Crystal	Space group	System	Functional	Change of the cell's net moment with one He atom added [μB]
Y3Pd8Si8	P4/mmm	interstitial He	r²SCAN	0.00
Na3VO4	Imma	interstitial He	r²SCAN	0.00
Ca3CrN3	P63/m	interstitial He	r²SCAN	2
ordered Mg0.5Zn0.5O	Cmmm, no. 65	point defect He_i	SCAN	0.00
RhNi2Ge3	Cmmm, no. 65	point defect He_i	r²SCAN	0.00
WZr2Sc6C8	C2/m, no. 12	point defect He_i	r²SCAN	0.00
Ga2CuAgO4	P-6m2, no. 187	point defect He_i	r²SCAN	0.00
FePtP6	P2/c	interstitial He	r²SCAN	0.00
Ti2Hf5N8	C2/m, no. 12	point defect He_i	r²SCAN	0.00
Hf2Pa3Y3O16	C222, no. 21	point defect He_i	r²SCAN	0.00
Mg3Sc7N9	Amm2	interstitial He	r²SCAN	0.00
Zr3SiC	Cmcm, no. 63	point defect He_i	r²SCAN	0.00